Calculated properties

r²SCAN predicts that a Bi atom occupying a Sb lattice site in Ni6SiSb [No. 123] (site fraction 1/4) has a lattice constant a of 3.611 Å, a lattice constant c of 7.126 Å, a mean distance from the doped site to its 12 nearest neighbours of 2.646 Å and a change in volume per atom of 1.103 %.
LDA gives a Cl atom occupying a Se lattice site (next to 3 Ti) in TiSn2S2Se4 [No. 164] (site fraction 1/16) (remark: doubtful) a net spin moment of the cell of 0.334 μB and a largest spin moment on one atom of 0.087 μB.
HSE06 gives In2AlAs2Sb [No. 119] a calculated band gap of 0.72 eV.
HSE06 predicts that LuSc2CuO6 [No. 2] has an energy of mixing from Lu3CuO6 and Sc3CuO6 in the P-1 structure of 31.10 meV/atom.
GGA-PBEsol gives a Pt atom occupying a Pd lattice site (site 3 of 7) in Fe3Pd13 [No. 38] (site fraction 1/26) a substitution energy of -0.08 eV.
r2SCAN+rVV10 predicts that Sr2Ca2SbBiO(100) [No. 107] (d_slab = 9.5 Å) has an ionization potential of 2.75 eV.
r2SCAN+SOC predicts that Mg6Pt2Ag(10-10) [No. 164] (d_slab = 8.0 Å) (remark: doubtful) has a density of states within about 0.2 eV of the Fermi level of 0.356 states/eV per atom.
r2SCAN+rVV10 gives ordered W0.25Mo0.75SSe [No. 25] a lattice constant a of 3.237 Å, a lattice constant b of 12.83 Å and a lattice constant c of 5.602 Å.